Computed values

orthorhombic Mg1 Pb4 S3 Se2 [Imm2] by DFT-PBEsol → harmonic average of the effective mass of holes over crystal directions 0.249 mₑ, maximum zone-centre phonon frequency ω_max of the modelled cell 255.8 1/cm
Pb4ZnTeSe4 [I4/m] by TM → harmonic average of the effective mass of holes over crystal directions 0.409 mₑ
monoclinic Mg1 O4 S4 Zn7 [Cm] by mTASK → harmonic average of the effective mass of holes over crystal directions 0.664 mₑ
trigonal Br6 Ge1 Rb1 Sc1 [P312] by mBEEF → harmonic average of the effective mass of holes over crystal directions 4.136 mₑ
tetragonal Al1 Cu1 Se4 Si1 [I-4] by r2SCAN+D3(BJ)+SOC → harmonic average of the effective mass of holes over crystal directions 0.519 mₑ
BaZrS3 [R-3c] by DFT-r2SCAN (remark: doubtful) → harmonic average of the effective mass of holes over crystal directions 0.381 mₑ
triclinic zinc cadmium aluminum chloride ZnCdAl2Cl8 [P1] by rVV10 (remark: doubtful) → harmonic average of the effective mass of holes over crystal directions 2.659 mₑ
trigonal Ba3 Se2 Te1 [P-3m1] by SOGGA → harmonic average of the effective mass of holes over crystal directions 0.469 mₑ, polycrystalline shear modulus in the Voigt-Reuss-Hill approximation 20.95 GPa, E_VRH 53.05 GPa, elastic constant C11 64.05 GPa, elastic constant C12 20.51 GPa
KRhSe2 [R-3m] by mBJ → harmonic average of the effective mass of holes over crystal directions 1.475 mₑ
CdMg3O4 [R-3m] by DFT-r2SCAN (remark: doubtful) → harmonic average of the effective mass of holes over crystal directions 1.005 mₑ
GaAl3InBAs6 [Cm] by r2SCAN+D3(BJ) → harmonic average of the effective mass of holes over crystal directions 0.256 mₑ, excess enthalpy over a mechanical mixture of Cm GaAl4BAs6 and Cm GaIn4BAs6 19.11 meV per atom
rhombohedral strontium indium lead chloride SrIn2PbCl6 [R3] by HLE17 → harmonic average of the effective mass of holes over crystal directions 3.914 mₑ